Simulation summary

Calculations on orthorhombic As1 Ga2 In2 P2 Sb1 [Pmm2] (m/n superlattice, m = 3, n = 3) with DFT (PBE) yield an average volume per atom of 27 Å³/atom.
With DFT-LDA, we obtain for rhombohedral Br1 Cu1 O2 Sr2 [R-3m] a formation energy of -2.4 eV atom⁻¹.